Ti2NbGa2 (P4/mbm, #127)
functional: PET-OMat-S (machine-learned potential)
elastic stiffness constant C44: 84.71 GPa
ν (Hill average): 0.290
vL (polycrystal): 5.725 km/s
speed of sound (shear waves, polycrystal): 3.113 km/s
Debye temperature derived from elastic moduli: 404.9 K